| compound | symmetry | case | theory | remark | result | expt. |
|---|---|---|---|---|---|---|
| YCrO3 | Pnma | - | MACE-MPA-0+D3(BJ) (machine-learned potential) | not the ground state | atomic volume 11.3 Å³/atom | - |
| orthorhombic HfZrTiN3 (010) surface | Imm2, orthorhombic | slab thickness = 8.9 Å | GGA-PBEsol | - | vacuum work function 2.42 eV | - |
| trigonal ZrTe2 | P-3m1, trigonal | neutral H at an interstitial site, 27-atom supercell at -0.75% equibiaxial strain parallel to (0001), Zr-rich growth conditions | PBE+D3(BJ) | - | ΔEf 0.36 eV | - |
| nickeline (NiAs) | P63/mmc, hexagonal | neutral As monovacancy, 32-site supercell | GGA-PBE | - | mean radial displacement of the defect's first coordination shell (positive outward) 0.153 Å; maximum change in position of a host atom 0.161 Å | - |
| monoclinic Mg4S2TeSe | Pm, monoclinic | - | PET-MAD-S 1.6+D3(BJ) (machine-learned potential) | - | atomic volume 25.6 Å³/atom | - |
| rhombohedral Cs2HF (11-20) surface | R-3m, rhombohedral | slab thickness = 8.8 Å | HSE06@PBE | - | calculated band gap 3.12 eV | - |
| monoclinic InGa2Al3N6 | Cm, monoclinic | neutral Al monovacancy (site 2 of 3), 36-site supercell | LDA | - | net μ_spin per cell 2.952 μB; largest single-site spin moment (m_max) 0.684 μB | - |
| cubic Nb (111) surface | Im-3m, cubic | slab thickness = 6.6 Å | GGA-PBEsol | - | vacuum work function 3.69 eV | work function 4.36 eV (bcc, single crystal, (111) face) |
| Cs2Mg2Br2ClI3 | Pm | - | MACE-MPA-0 (machine-learned potential) | - | ΔEf -1.66 eV/atom | - |
| orthorhombic TiVSi4 (010) surface | Amm2, orthorhombic | slab thickness = 3.5 Å | GGA-PBE | - | calculated band gap 0.00 eV | - |
| hexagonal La3Y (0001) surface | P63/mmc, hexagonal | slab thickness = 12.0 Å | GGA-PBEsol | - | electronic density of states near the Fermi level (within about 0.2 eV) 2.083 states/eV per atom | - |
| CdMnZnTe3 | Imm2 | (010) surface, 4.4 Å film | LDA | - | largest single-site spin moment (m_max) 4.626 μB | - |
| trigonal CdHgSe2 (11-20) surface | P3m1, trigonal | slab thickness = 8.7 Å | PW91 | doubtful: it includes the strain energy of another functional's geometry | surface energy per unit area 0.23 J/m^2 | - |
| hexagonal WVSe2Te2 | P-6m2, hexagonal | Sb-on-Se substitution, substitution level 1/8 | rVV10 | - | electronic density of states near the Fermi level (within about 0.4 eV) 0.435 states/eV per atom; spin polarization P close to the Fermi level -12.58 %; net μ_spin per cell 3.547 μB; largest single-site spin moment (m_max) 0.867 μB | - |
| rhombohedral Mo2N (11-20) surface | R-3m, rhombohedral | slab thickness = 4.4 Å | GGA-PBEsol | - | electronic density of states near the Fermi level (within about 0.2 eV) 0.770 states/eV per atom | - |
| monoclinic SiGe | P21, monoclinic | neutral H at an interstitial site, 32-site supercell | GGA-PBEsol | doubtful | net μ_spin per cell 0.002 μB; largest single-site spin moment (m_max) 0.000 μB | - |